Compound	Space group	System	Method	Remark	Result
amorphous 2:1:1 indium-gallium-zinc oxide	-	O atom (bonded to 2 In and 1 Ga; 3.74 Å from the defect) at interstitial H (charge -1; as a hydroxyl; nearest metals Ga at 2.3 Å, Zn at 2.5 Å, In at 2.7 Å, In at 2.8 Å and Zn at 2.8 Å)	r2SCAN	not checked against measurements; a learned potential made the glass; it may ionize in a larger cell; metals trap two of the electrons, and in HSE06 such forms are almost never as stable as charge +1; includes a lasting rearrangement of the glass; without the cell's charged background, about 0.2 eV higher per unit of positive charge; with the core hole its sign may differ	initial-state O 1s core-level binding energy shift relative to the O average in the defect-free film 0.26 eV; initial-state chemical shift of the O 1s XPS binding energy from the same atom's defect-free value 0.27 eV
hydroxylated monoclinic HfO$_2$(-111) surface (2.3 terminal OH/nm², 2.3 bridging OH/nm²)	-	surface O atom (bonded to 2 Hf, and to Ru of the adsorbate; 0.7 Å below the adsorbate-free surface's top heavy atom) beside the adsorbed product of the step O-H* + RuCp2 → O-Ru(C5H5)* + CpH, surface concentration Γ = 0.76 nm⁻²	r2SCAN+rVV10	the product may have lower forms	min. O-Hf bond distance 2.04 Å; d$_{max}$(O–Hf) 2.06 Å; substrate–adsorbate bond distance d(O–Ru) 2.10 Å
α-SiO$_2$(0001) (quartz) with 9.7 geminal Si–OH groups per nm²	-	B atom (bonded to 3 Cl, and to O of the surface) of intact adsorbed BCl3, surface concentration Γ = 0.70 nm⁻²	r2SCAN ΔSCF on r2SCAN+rVV10 geometries	not checked against measurements	B 1s core-level shift with respect to B bound to 3 Cl atoms in gaseous BCl$_3$ -1.17 eV; initial-state term of ΔE$_B$(B 1s) relative to B attached to 3 Cl in BCl$_3$ gas -0.29 eV; electronic relaxation part of the boron 1s XPS shift, referenced to B attached to 3 Cl in BCl$_3$ vapour -0.88 eV
the reaction TaCl5* + AlH2* → TaCl4* + AlH2Cl* on Al-terminated Al3Ta(110)	-	-	harmonic transition-state theory on r2SCAN+rVV10//rev-vdW-DF2	the same calculation in rev-vdW-DF2 missed its lab check on barriers; the program warned about an electronic state	300 °C reverse rate constant per site at unit coverages, log10(k/s⁻¹) -1.0
the reaction SiCl2F* → SiCl2* + F* on Si-terminated IrSi(011) (axes b < a < c)	-	-	r2SCAN+rVV10//rev-vdW-DF2	not checked against measurements	reaction energy for separately adsorbed reactants and products -0.57 eV
cubic AlMo$_3$	Pm-3n, cubic	Mo$_{\mathrm{i}}$	r2SCAN + dilute-defect thermodynamics	not checked against measurements; may not be converged with the cell's size	effective defect formation energy in the stoichiometric compound at low temperature 7.87 eV
rutile TiO$_2$ with 1 Ti replaced by Al and 1 interstitial lithium in a supercell of 8 formula units	-	lowest-energy configuration found, zero stress, space group P1	r2SCAN+rVV10	not checked against measurements	computed E$_g$ 2.50 eV
MnP-type NiSi(010) / 4 atomic planes of hcp Ti(0001) / bcc W(110) junction	-	written from the bottom layer up, lattice-matched with 3:12:13 surface cells, strains up to 2.9%, close-packed rows misoriented by 13° at the lower interface and 0° at the upper	PBEsol + Landauer transport	the same calculation in r2SCAN missed its lab check on sharp joins of pure metals; an idealized interface; its magnetic state is unsure	resistance–area product (RA) 4.27 fΩ m²; mean probability of reflection for electrons arriving from the underlying NiSi 70.7 %; electron reflection coefficient R (mean), top W side incidence 81.0 %; specific Landauer conductance (per unit area) 0.1778 ×10¹⁵ S/m²
bare Cu(111) surface	-	one impact of a neutral 25 eV Cl atom, incident along the normal, on a line that passes 0.71 Å from Cu at the top and 1.90 Å from Cu at the top, slab at 0 K, at the moment of the greatest force on the projectile	r2SCAN molecular dynamics	one trajectory, not a mean	force felt by the impacting particle 65.3 eV/Å; projectile distance to the closest copper atom 1.38 Å; projectile position along the inward surface normal, with the highest host atom as zero -1.07 Å; kinetic energy of the projectile 11.06 eV
hexagonal indium nitride (InN)	P6$_3$mc, hexagonal	substitutional Zn on the In site at the (10-10) IDB*, in the q = -1 charge state	PBEsol on r2SCAN geometries	not checked against measurements	segregation energy at the site closest to the fault plane (negative = bound) -0.050 eV
otherwise H-passivated Si(001)-2×1 surface	-	reaction GeH4(g) → GeH3* + H* (dissociative adsorption) at the two atoms of one dimer (bare Si and bare Si), surface supercell of 2.36 nm²	rev-vdW-DF2//r2SCAN+rVV10	not checked against measurements	pre-reaction adsorption energy, negative when bound -0.32 eV; E(product) − E(separated reactants) -2.29 eV
third transition state in the aqueous cleavage of the Si-N bond of Si(OH)F2-NHSiH3 (a cluster model of silicon nitride) by F⁻	-	3 further explicit waters, etchant at 1 mol/L, associative path; at this point: Si-F forms	B3LYP-D4/C-PCM	-	Si–N distance to the leaving group 1.979 Å; unsigned wavenumber of the imaginary mode 146 1/cm; bond-forming Si–F distance 2.488 Å; ∠(incoming group···central atom–leaving group) 88 degrees